Simulation summary

DFT-HSE06 predicts that Zn₃SSeTe (P3m1) has a calculated VBM–CBM gap of 1.31 eV. DFT-PBEsol predicts that a neutral Sb self-interstitial in GeSb₂Se₄ (R-3m) (28-atom supercell) has an average DOS within approximately ±0.4 eV of the Fermi level of 0.424 states/eV per atom. DFT (LDA) gives a Pt-for-Ni substitution (site 2 of 2) in Ni₃Co₂Si₁₀ (C2/m) (1/6 substitution) (remark: doubtful: it includes the strain energy of another functional's geometry) a ΔE_sub of 0.17 eV. DFT (LDA) gives a Bi-for-Sb substitution in Hf₃Sb (P6₃/mmc) (1/6 substitution) an average DOS within approximately ±0.4 eV of the Fermi level of 1.007 states/eV per atom. DFT-PBE predicts that a neutral In vacancy (next to 2 N and 2 P) in In3AlNP3 (Amm2) (32-atom cell) has an average nearest-neighbor outward relaxation at the defect site of 0.223 angstrom and a largest atomic shift in the host crystal of 0.589 angstrom. DFT-PBEsol gives neutral Al on the Ga site in AlGaNAs (P3m1) (36-atom supercell, elemental reference states) a formation energy of -1.13 eV. DFT-r2SCAN predicts that Sn substituting for Al in Ti4Al2CN (P-3m1) (1 in 8) has an average DOS within approximately ±0.4 eV of the Fermi level of 0.402 states/eV per atom. DFT (LDA) predicts that a sheet of AlGa2N3 (Fmm2) (1 layer) has an electron affinity (EA) of 2.96 eV. DFT-r2SCAN predicts that a substitutional Si atom in diamond (C) (1/32 substitution) has a lattice constant a of 3.617 angstrom, an avg. dopant–NN distance (4 neighbors) of 1.745 angstrom and a relative change in volume per atom of 5.167 %. PBE+D3(BJ) predicts that an atomically thin sheet of BiSb₅Se₃Te₆ (Cm) (1L nanosheet) has a cleaving energy of 0.43 J/m2. DFT-PBEsol predicts that ordered In₀.₄Ga₀.₆As(11-20) (R3m) (t_film = 4.1 Å) has a surface energy γ of 0.48 J/m2. r2SCAN+rVV10 gives a neutral Li vacancy defect in AlVLi₂O₄ (Pmmn) (32-atom supercell) a net magnetic moment of the simulation cell (spin only) of 7 Bohr magnetons and a largest on-site spin moment of 1.311 Bohr magnetons.